Computed values

Calculations on the (111) face of palladium silver sulfide (Pd6Ag2S) (space group Fm-3m, #225) with r2SCAN yield a work function Φ of 5.15 eV.

Calculations on the (0001) face of Ni-Cu compound NiCu2 (space group P-3m1, #164) with r2SCAN yield a work function Φ of 4.94 eV.

Calculations on the (113) face of yttrium platinum silicide (YPt5Si) (space group P4/mmm, #123) with r2SCAN yield a work function Φ of 4.91 eV.

With LDA, we obtain for the (20-21) face of Ca-Ga compound CaGa5 (space group P6/mmm, #191) a work function Φ of 3.96 eV.

With r2SCAN, we obtain for a L12 ZrIr3(211) slab (space group Pm-3m, #221) a work function Φ of 4.47 eV.

Calculations on the (100) face of potassium cadmium antimonide (KCd2Sb2) (space group P4/nmm, #129) with r2SCAN+rVV10 yield a work function Φ of 3.79 eV.

Calculations on the (116) face of calcium platinum zinc phosphide (Ca2Pt7ZnP3) (space group I-4m2, #119) with r2SCAN yield a work function Φ of 4.47 eV.

With r2SCAN, we obtain for the (021) face of Hf-Mo-Zn compound Hf3MoZn2 (space group Cmmm, #65) a work function Φ of 3.82 eV.